Simulation summary

[HSE06] interstitial O near the interface of amorphous HfO2 on amorphous InGaZnO4, 4.5 Å into the amorphous InGaZnO4 from interface 2, bonded to 2 O at charge +2, bonded to 1 In + 2 Zn at charge -2 (remark: one site in one model; a metastable level; the glass itself may hold the carrier; the defect moves or rebonds away from this site; not converged with the cell's size; its depth differs with its charge; this method missed its lab check; includes rebonding): vertical CTL (-1 → -2) referenced to the VBM of a-InGaZnO4 = 3.50 eV, E(q = -2, geometry of q = -1) − E(q = -2, relaxed geometry) = 1.79 eV, mass-weighted atomic displacement on charge capture or emission, ΔQ (-1/-2) = 11.2 amu^½ Å